First-principles data

Q: What does hybrid DFT (HSE06) give for a lanthanum dopant on a scandium site in orthorhombic perovskite O3ScY (1 out of 8)?
A: The calculated largest spacing between adjacent energy levels near the Fermi level is 5.887 eV and the calculated gap between the highest occupied and lowest unoccupied levels is 5.887 eV.
Experimentally, O3ScY (amorphous) has a band gap of 6.0 eV (film).

Task: estimate the DFT (r2SCAN) result for a selenium dopant on a fluorine site (site 3 of 3) in Ruddlesden-Popper F7K3Ni2 (1 out of 14) (remark: not the ground state).
Answer: calculated largest spacing between adjacent energy levels near the Fermi level 0.594 eV and calculated gap between the highest occupied and lowest unoccupied levels 0.074 eV

Q: What does DFT (PBEsol) give for a copper dopant on a cadmium site in monoclinic Cd2Mg2Se3Te (C2, No. 5) (1 out of 8) (remark: doubtful: the moment doesn't fit the electron count, so bands are partly filled on this k-mesh)?
A: The calculated largest spacing between adjacent energy levels near the Fermi level is 1.149 eV and the calculated gap between the highest occupied and lowest unoccupied levels is 0.000 eV.

Q: What does hybrid DFT (HSE06) give for neutral iron on the aluminum site in rhombohedral AlF6Fe (R-3, No. 148) (32 atoms/cell)?
A: The calculated largest spacing between adjacent energy levels near the Fermi level is 4.296 eV, the calculated gap between the highest occupied and lowest unoccupied levels is 4.296 eV, the net spin magnetic moment per cell is 25 μ_B and the largest local spin magnetic moment μ_spin is 4.306 μ_B.